DFT results

* Rb2CaHf3O8 in R3m, no. 160: r²SCAN closest Hf–O contact distance 2.09 Å, closest Ca–O contact distance 2.22 Å, closest Rb–O contact distance 2.73 Å
* Li2PbUBr8 in P-1: r²SCAN+U closest Li–Br contact distance 2.50 Å, closest U–Br contact distance 2.75 Å, closest Pb–Br contact distance 2.99 Å
* La2Co2Ge in C2/c: r²SCAN minimum Co–Co interatomic distance 2.31 Å, closest Co–Ge contact distance 2.61 Å, closest La–Co contact distance 2.96 Å
* TlMgPuO6 in P42nm, no. 102: r²SCAN closest Pu–O contact distance 2.00 Å, closest Mg–O contact distance 2.08 Å, closest Tl–O contact distance 2.20 Å
* Mg3Hf2Zr2 in Cmmm, no. 65: r²SCAN minimum Hf–Hf interatomic distance 3.07 Å, minimum Mg–Mg interatomic distance 3.07 Å, minimum Zr–Zr interatomic distance 3.07 Å
* C4H14Li2O12P4 in C2/c, no. 15: r²SCAN+rVV10 closest H–O contact distance 0.98 Å, closest H–C contact distance 1.09 Å, closest P–O contact distance 1.50 Å, closest Li–O contact distance 1.85 Å
* Ba2DyReO6 in Fm-3m, no. 225: r²SCAN closest Re–O contact distance 1.96 Å, closest Dy–O contact distance 2.23 Å, closest Ba–O contact distance 2.97 Å
* Ni3Pt7Cu2 in Fmmm, no. 69: r²SCAN closest Ni–Pt contact distance 2.65 Å, closest Pt–Cu contact distance 2.65 Å, minimum Pt–Pt interatomic distance 2.69 Å
* NaVF6 in C2/m: r²SCAN closest V–F contact distance 1.78 Å, closest Na–F contact distance 2.27 Å
* Ca2Cd2As3 in C2/m, no. 12: r²SCAN minimum As–As interatomic distance 2.51 Å, closest Cd–As contact distance 2.67 Å, closest Ca–As contact distance 2.99 Å
* Zr2O in Pnnm, no. 58: r²SCAN closest Zr–O contact distance 2.29 Å
* Mg2Ru5GaB2 in Pmc21, no. 26: r²SCAN closest Ru–B contact distance 2.12 Å, closest Mg–B contact distance 2.55 Å, closest Ru–Ga contact distance 2.56 Å